{"compound": "monoclinic GeSi₄C", "space_group": "Cm, no. 8", "method": "PET-MAD-S 1.6 (machine-learned potential)", "remark": "without LO-TO splitting", "highest Γ-point phonon frequency [cm-1]": 725}